{"compound": "amorphous Hf53Zr26Al13Ba8 oxynitride with 28% N", "method": "r²SCAN+rVV10", "remark": "a learned potential made the glass; this method failed its lab check; its conductivities tend to be low", "Allen-Feldman thermal conductivity at 300 K [W/(m K)]": 0.762, "thermal diffusivity at 300 K [mm²/s]": 0.327}
{"compound": "glassy Ge34As30Te22Se14", "method": "r²SCAN+rVV10", "remark": "a learned potential made the glass; this method failed its lab check; its conductivities tend to be low", "Allen-Feldman thermal conductivity at 300 K [W/(m K)]": 0.166, "thermal diffusivity at 300 K [mm²/s]": 0.118}
{"compound": "glassy SiO2-doped HfO2 (18 mol% SiO2)", "method": "r²SCAN+rVV10", "remark": "a learned potential made the glass; this method failed its lab check; its conductivities tend to be low", "Allen-Feldman thermal conductivity at 300 K [W/(m K)]": 0.751, "thermal diffusivity at 300 K [mm²/s]": 0.309}
{"compound": "glassy Bi2O3-Al2O3-TeO2 (molar ratio 24:13:63)", "method": "r²SCAN+rVV10", "remark": "a learned potential made the glass; this method failed its lab check; its conductivities tend to be low", "Allen-Feldman thermal conductivity at 300 K [W/(m K)]": 0.470, "thermal diffusivity at 300 K [mm²/s]": 0.232}
{"compound": "glassy Ta2O5-Sc2O3-HfO2-SiO2 (molar ratio 42.6:21.3:27.9:8.2)", "method": "r²SCAN+rVV10", "remark": "a learned potential made the glass; this method failed its lab check; its conductivities tend to be low", "Allen-Feldman thermal conductivity at 300 K [W/(m K)]": 0.786, "thermal diffusivity at 300 K [mm²/s]": 0.328}
{"compound": "glassy Se38Ge35Te27", "method": "r²SCAN+rVV10", "remark": "a learned potential made the glass; this method failed its lab check; its conductivities tend to be low", "Allen-Feldman thermal conductivity at 300 K [W/(m K)]": 0.139, "thermal diffusivity at 300 K [mm²/s]": 0.111}
{"compound": "amorphous Sn80Si12W8 oxide", "method": "r²SCAN+rVV10", "remark": "a learned potential made the glass; this method failed its lab check; its conductivities tend to be low", "Allen-Feldman thermal conductivity at 300 K [W/(m K)]": 0.722, "thermal diffusivity at 300 K [mm²/s]": 0.305}
{"compound": "glassy Se52As39Te9", "method": "r²SCAN+rVV10", "remark": "a learned potential made the glass; this method failed its lab check; its conductivities tend to be low", "Allen-Feldman thermal conductivity at 300 K [W/(m K)]": 0.149, "thermal diffusivity at 300 K [mm²/s]": 0.110}